Calculated properties

crystal; system; functional; remark; d(Mo–N) of the reacting pair at the TS [Å]; d(Mo–C) of the reacting pair at the TS [Å]
NH₂/NH-terminated amorphous Si₃N₄ (4.3 NH₂/nm², 4.3 NH/nm²); "reaction Mo(CO)6 → Mo(CO)5* + CO at a full inhibitor layer of acetic acid (bound by AcOH + NH2* → C2H3O2* + NH3; 4.3 per nm²), less one molecule per cell,, supercell area of 1.16 nm²"; r2SCAN+rVV10; "one patch of a glass that a learned potential made; the slab has a lower form"; 2.95; 2.82